The (10-10) surface of hexagonal-diamond Ge in #194 (H-capped slab of thickness 3.5 Å) was studied in LDA, where its γ (relative to bulk and molecular H2) equals 0.133 J/m².